Hf on Au's site at the coherent twin boundary on (111) in Au (Fm3̄m) was studied in r2SCAN (VASP), where its defect relaxation volume away from the fault, in the bulk-like region equals 2.3 Å³.
Within PBE0-D3(BJ)//ωB97X-D3(BJ), the gas-phase dissociation Mg(OH)(dmap) → Mg(dmap) + OH (dmap: 1-dimethylamino-2-propoxo) (remark: not checked against measurements) is found to have a bond dissociation energy at 0 K of 4.68 eV.
Within optB86b-vdW, a bilayer of GaSe-type GaInS2 (S-Ga-In-S from the bottom) sliding from AbbA BccB to AbbA CaaC stacking (bottom-up stacking notation, uppercase anions) (remark: not checked against measurements) is found to have a lattice constant a (taken from the isolated layer and kept fixed) of 3.724 Å, a Δ(V_vac,top − V_vac,bottom) of 11.1 mV, a switchable 2D polarisation (half the magnitude of the change in vertical dipole per unit area) of 0.049 pC/m and a peak interlayer shear stress (out of AbbA BccB stacking) of 342 MPa.
Interstitial W in monoclinic HfO2 (P21/c) (net spin 0 μB at charge 0 and 1 μB at charge -1) was studied in HSE (remark: the spin is unsure; a lower electronic state was found; such values missed their lab check), where its E_rel (q = 0, from the q = -1 geometry) equals 1.04 eV, its Huang–Rhys factor on the q = 0 potential energy surface, starting from the q = -1 structure equals 36, its effective vibrational energy ħΩ of the charge 0 state along the 0/-1 configuration coordinate equals 23 meV and its effective vibrational energy ħΩ of the charge -1 state along the 0/-1 configuration coordinate equals 22 meV.
Within RPBE on rescaled r2SCAN geometries, a free-standing 0.97 nm diameter [2-1-10] nanowire of Re (P6₃/mmc) (14 atoms per period) is found to have a N(EF) of 0.898 states/(eV atom).
a single Sb adatom at a close-packed step of Cu(100) was studied in transition-state theory on RPBE with r2SCAN+rVV10's prefactor (remark: the same calculation in r2SCAN+rVV10 missed its lab check on barriers), where its single-path hop rate of a step-attached adatom along the step foot at 25 °C equals 6.6e+07 s⁻¹, its single-path hop rate of a step-attached adatom along the step foot at 100 °C equals 5.4e+08 s⁻¹, its single-path hop rate of a step-attached adatom along the step foot at 250 °C equals 5.8e+09 s⁻¹ and its single-path hop rate of a step-attached adatom along the step foot at 400 °C equals 2.2e+10 s⁻¹.
Within r2SCAN ΔSCF, a Mo atom (bonded to 1 F at 2.14 Å, 1 O at 2.22 Å and 8 Mo at 2.65 to 3.17 Å; bonded to the added F; in the electrode's outer plane) at interstitial F (1.7 Å into the amorphous SiO2 from the electrode's outer plane) in a stack of amorphous SiO2 between Mo(110) electrodes with 1.8 more O per nm² (remark: atoms' shifts narrowly missed their lab check; one small model of the interface; the stack has a lower, rebuilt form) is found to have a Mo 3d BE shift vs. the same atom without the defect of 0.27 eV.
Within HSE, Cu on Zn's site next to Li on Zn's site in wurtzite ZnO (P63mc) (charge -1, spin 1/2, about Cs symmetry, nucleus: O with 3 Zn at 1.95 to 1.96 Å and 1 Cu at 2.00 Å, 2.0 Å from the atom with the most spin) is found to have a ¹⁷O hyperfine coupling (Axx + Ayy + Azz)/3 of -1.24 MHz, a uniaxial hyperfine constant b of the oxygen-17 nucleus (A∥ = a + 2b) of -3.49 MHz, a ∫(ρ↑ − ρ↓) dV over the atom's Voronoi cell of 0.017 electrons and a PAW-sphere p spin population of the atom of 0.015 electrons.
Within PW6B95-D3(BJ)//ωB97X-D3(BJ), the gas-phase abstraction Si(CH3)4 + F → Si(CH2)(CH3)3 + HF is found to have a ΔH_rxn at 298 K of -136.5 kJ mol⁻¹.
an N vacancy near the interface of Si3N4 on the polar faces of GaN (2.2 Å into the amorphous Si3N4 from interface 2, the N face, (000-1), of GaN against Si3N4, at a site bonded to 3 Si) was studied in TASK (remark: one site in one model; a metastable level in HSE06; the glass itself may hold the carrier; its rebonding leaves an atom further out short of a bond; not converged with the cell's size; the same calculation in HSE06 missed its lab check), where its E(+2/+1) − EV, with EV of GaN equals 0.77 eV.
Within ωB97M-V/SMD//B3LYP-D4, the Si-N acid-hydrolysis TS2 of the SiCN cluster model SiF₃-N(CH₃)SiH₃ with H₃O⁺ in water (3 further explicit waters, etchant at 1 mol/L, associative path; at this point: H transfer) is found to have a Wiberg bond order between the central Si and the leaving N of 0.64, an intrinsic atomic orbital (IAO) charge on the Si center of 2.01 e and an intrinsic atomic orbital (IAO) charge of the departing nitrogen of -0.94 e.
The reaction Zr(OCH3)3* + F* + Si(CH3)3(OCH3)(g) → Zr(OCH3)4* + SiF(CH3)3(g) at a top Zr atom (originally bonded to 6 F) on β-ZrF4(-111) (1.80 nm² cell) was studied in ωB97M-V//r2SCAN+rVV10 (remark: not checked against measurements; a state may be metastable), where its reaction energy of the ligand uptake step equals -0.08 eV.
interstitial Ir in amorphous SnO₂ (midgap Fermi level) was studied in HSE06 on r2SCAN geometries (remark: not checked against measurements; a learned potential made the glass; no lower charge was tried; the cell was lower at charge 0, +1, +2 and +3, which isn't counted; charge or spin leaves the guest in some cells; an electronic state is unsure), where its energetically favoured charge state equals -1 e.
The reaction CH3(g) + H* → CH4(g) (abstraction by a radical) at a surface N adatom on H-covered AlN(0001)-(2×2) surface with N adatoms (lateral cell area of 1.00 nm²) was studied in r2SCAN+rVV10, where its TS distance between the C and H atoms that become bonded equals 1.24 Å, its R(N-H) in the transition-state geometry, bond broken equals 1.35 Å and its lower bound on the imaginary mode frequency at the first-order saddle point equals 1025 cm⁻¹.
An N atom (bonded to 2 C and Si, and to Ga of the surface) of intact adsorbed SiMe3(NMe2) on clean (010) surface of β-Ga₂O₃ (coverage 0.73 × 10¹⁴ cm⁻²) was studied in PBEsol ΔSCF on r2SCAN+rVV10 geometries (remark: not checked against measurements; the surface is metastable, as it has a lower form), where its EB(N 1s) − EB(N 1s of N bonded to 2 C and one Si in SiMe3(NMe2) gas) equals 1.81 eV.
The recoil ejection of F from the surface of F/Al(111) at a coverage of 10.9 atoms/nm² (0.83 nm² slab at 0 K, outermost F launched along the outward normal, 1 bond to substrate Al) was studied in r²SCAN, where its pre-recoil F–Al bond distance between the kicked species and the surface equals 1.64 Å, its net atomic charge from Bader analysis of the F atom about to be kicked equals -0.83 e and its mean Bader charge on the bonded Al neighbors before the kick equals 2.54 e.
Si-Br scission by HF₂⁻ (aq., Si(SiH₃)₃-Br cluster for post-halogen-etch Si) (no further explicit waters, etchant at 1 mol/L, associative path) was studied in B3LYP-D4/C-PCM (remark: this method missed its lab check; rough, as its top isn't a saddle; with so few waters the barrier may be far off), where its ΔG at 25 °C from the lower to the upper of the two points defining the ωB97M-V barrier equals 32.7 kJ mol⁻¹.
A Si atom (bonded to 2 Cl, and to O of the surface) of intact adsorbed SiCl2 on (101) surface of α-cristobalite SiO₂ bearing 2.4 trimethylsiloxy and 2.4 OH groups per square nanometer (coverage 0.61 × 10¹⁴ cm⁻²) was studied in r2SCAN+rVV10 (remark: one of several forms of this termination; at best metastable, as a reacted form is lower), where its minimum bond distance r_min(Si–Cl) equals 2.13 Å, its largest bonded Si–Cl distance equals 2.16 Å, its d(Si–O_surf) equals 2.03 Å and its height above the topmost non-hydrogen atom of the adsorbate-free surface equals -1.9 Å.
a single C adatom on monolayer WS2 was studied in transition-state theory on PBEsol with r2SCAN+rVV10's prefactor (remark: the same calculation in r2SCAN+rVV10 missed its lab check on barriers; assumes that the spin changes freely along the path), where its k_hop per path along the easiest direction (T = 25 °C) equals 1.1e+07 s⁻¹, its k_hop per path along the easiest direction (T = 100 °C) equals 1.3e+08 s⁻¹, its k_hop per path along the easiest direction (T = 250 °C) equals 2.2e+09 s⁻¹ and its k_hop per path along the easiest direction (T = 400 °C) equals 1.1e+10 s⁻¹.
Within r²SCAN, a Hᵢ-V_Ti pair in rutile (TiO₂) (charge -3, Cs symmetry, atom: the defect's H, with 1 O as neighbours) (remark: the perfect host has unstable modes in r2SCAN) is found to have an Einstein wavenumber ν̃_E in the stiffest direction with the remaining atoms held fixed of 3501 cm⁻¹, an Einstein wavenumber along the intermediate principal axis (all other atoms fixed) of 949 cm⁻¹ and a lowest vibrational wavenumber from the single-atom partial Hessian (all other atoms frozen) of 368 cm⁻¹.
Within GGA-PBEsol, the band of the bend of OH bonded to Ga (the lower in wavenumber of 2 such; one mode per cell) at the reacting site before the step O-H* + AlMe3 → O-AlMe2* + CH4 on OH-terminated amorphous InGaZnO₄ (6.9 OH nm⁻²) (A_cell = 1.2 nm²) (remark: not checked against measurements; one small patch, and a learned potential made the glass) is found to have an IR intensity per cell from the dynamic dipole normal to the surface of 26 km/mol.
the reactant complex of the gas-phase oxidative addition Mo(CH2CHCH2)Cp(CO) + CH4 → MoH(CH2CHCH2)(CH3)Cp(CO) (singlet spin state) was studied in PBE0-D3(BJ)//ωB97X-D3(BJ) (remark: not checked against measurements), where its enthalpy at 298 K with respect to the infinitely separated reactants equals -27.6 kJ mol⁻¹.
the reaction Al(hfac)Cl2* → Al(hfac)Cl* + Cl* on Al/Cu-terminated η2-CuAl(001) (axes b < c < a) (hfac: hexafluoroacetylacetonate) was studied in harmonic transition-state theory on RPBE//rev-vdW-DF2, where its log10 k_fwd (s⁻¹) at 200 °C equals 12.0, its log10 k_fwd (s⁻¹) at 300 °C equals 12.1, its log10 k_fwd (s⁻¹) at 400 °C equals 12.2, its base-10 logarithm of the per-site reverse rate constant in s⁻¹ at 300 °C and unit coverages equals 7.8 and its reactive sticking coefficient at 300 °C (log10) equals 0.0.
Within LAK on r2SCAN geometries, Sn-doped GaSb (F-43m, 2.7×10²⁰ cm⁻³, 1.56% of Ga sites substituted) (neutral dopants in a periodic supercell, lattice constants fixed at the undoped r2SCAN+rVV10 values, without SOC) (remark: not checked against measurements; the sampled k-points may miss some valleys) is found to have an electron Fermi energy referenced to the conduction band edge of 0.353 eV.